DFT-PBE gives Cd2 Ga1 In1 O8 Sc2 (C2/m, no. 12) (-3% isotropic strain within the (010) plane) a strain energy E_s of 18.09 meV/atom and an average in-plane stress (tensile positive) of -7.053 GPa. MACE-MPA-0 (machine-learned potential) predicts that Li2 Ni3 O8 Sb1 (R-3m, no. 166) (+3% isotropic strain within the (0001) plane) has a strain energy E_s of 12.26 meV/atom and an average in-plane stress (tensile positive) of 6.048 GPa. GFN1-xTB (tight binding) gives C3 Si1 (P3m1, no. 156) (shear strain of +1.2% between the [0001] and [1-100] directions) a strain energy E_s of 0.683 meV/atom and a shear stress τ of 2.180 GPa. DFT-PBEsol gives O8 Si3 Zr1 (Fmm2, no. 42) (+1.5% isotropic strain within the (100) plane) a strain energy E_s of 3.498 meV/atom and an average in-plane stress (tensile positive) of 1.965 GPa. CHGNet 0.3.0 (machine-learned potential) predicts that C1 Hf4 N3 (C2/m, no. 12) (+3% isotropic strain within the (001) plane) has a strain energy E_s of 18.13 meV/atom and an average in-plane stress (tensile positive) of 8.424 GPa. DFT (LDA) gives Co3 Fe1 (Cmmm, no. 65) (-2.4% isotropic strain within the (001) plane) (remark: doubtful) a strain energy E_s of -2.603 meV/atom and an average in-plane stress (tensile positive) of -10.27 GPa. DFT-PBEsol predicts that Ag3 Cl5 Cu2 (C2/m, no. 12) (-3% isotropic strain within the (010) plane) has a strain energy E_s of 5.409 meV/atom. PET-MAD-S 1.6 (machine-learned potential) predicts that CoCuSn2 (P-6m2) (-3% uniaxial strain along [11-20], other dimensions held) has a strain energy E_s of 6.647 meV/atom and a tension-positive uniaxial stress of -4.189 GPa. DFT-PBE gives ordered In0.75Al0.25P (Cm, no. 8) (uniaxial strain ε = -2.4% along [001]) a strain energy E_s of 4.353 meV/atom and a tension-positive uniaxial stress of -2.210 GPa. DFT-PBEsol gives Ru2GeSi (P21) (-2% biaxial strain in the (001) plane) a strain energy E_s of 9.954 meV/atom and an average in-plane stress (tensile positive) of -6.034 GPa. PET-OMat-S (machine-learned potential) gives δ-MoN (P63mc) (+0.75% biaxial strain in the (0001) plane) a strain energy E_s of 1.782 meV/atom and an average in-plane stress (tensile positive) of 3.785 GPa. MACE-MPA-0 (machine-learned potential) predicts that Ag1 Cu1 O8 Sr4 (C2/m, no. 12) (-1.5% isotropic strain within the (001) plane) has a strain energy E_s of 4.002 meV/atom and an average in-plane stress (tensile positive) of -3.074 GPa. MACE-MPA-0 (machine-learned potential) predicts that Hf1 O8 Si2 Zr1 (I-4m2, no. 119) (-3% isotropic strain within the (001) plane) has a strain energy E_s of 25.07 meV/atom and an average in-plane stress (tensile positive) of -12.78 GPa. DFT (LDA) predicts that B2 N1 P1 (R3m, no. 160) (biaxially strained by +2% in the (0001) plane, cell otherwise fixed) has a strain energy E_s of 11.39 meV/atom and an average in-plane stress (tensile positive) of 10.44 GPa. DFT-PBEsol gives Ca1 Yb1 (Pmmn, no. 59) (uniaxial strain ε = -0.75% along [100]) a strain energy E_s of 0.118 meV/atom and a tension-positive uniaxial stress of -0.160 GPa. DFT-PBEsol gives Al3 As2 Sb1 (P3m1, no. 156) (shear strain of +6.75% between the [11-20] and [1-100] directions) a strain energy E_s of 13.53 meV/atom and a shear stress τ of 2.571 GPa. PBE+D3(BJ) gives 1T-SnSe2 (P-3m1) (+0.5% uniaxial strain along [1-100]) a strain energy E_s of 0.152 meV/atom and a tension-positive uniaxial stress of 0.445 GPa. DFT-PBEsol gives Al2 La1 O6 Y1 (Imm2, no. 44) (ε = -4.5% along [001], all other strain components zero) (remark: doubtful) a strain energy E_s of 29.81 meV/atom. rigid-ion Morse (force field) predicts that Al1 Cu1 O6 Ti2 (R3, no. 146) (-2.25% isotropic strain within the (0001) plane) has a strain energy E_s of 14.41 meV/atom and an average in-plane stress (tensile positive) of -11.20 GPa. DFT-PBE predicts that a sheet of Hf1 Se1 Te1 (strained +2.4% along both in-plane axes) has a strain energy E_s of 6.691 meV/atom and an average in-plane stress (tensile positive) of 1.137 N/m. DFT (LDA) gives wurtzite BeO (P63mc, no. 186) (+1% isotropic strain within the (0001) plane) a strain energy E_s of 2.278 meV/atom and an average in-plane stress (tensile positive) of 5.404 GPa. DFT-HSE06 predicts that Pb2ZrTiO6 (P4mm) (-3% biaxial strain in the (001) plane) (remark: doubtful: it includes the strain energy of another functional's geometry) has a strain energy E_s of 6.336 meV/atom. DFT-PBEsol predicts that B4 Co1 Fe2 Ni1 (Pm, no. 6) (biaxially strained by +3% in the (010) plane, cell otherwise fixed) (remark: doubtful) has a strain energy E_s of 26.40 meV/atom. DFT-PBEsol predicts that a sheet of SnGeSe2 (+3.2% uniaxial strain in its plane, at right angles to a shortest lattice vector) has a strain energy E_s of 2.271 meV/atom and a 2D uniaxial stress σ (positive in tension) of 0.543 N/m.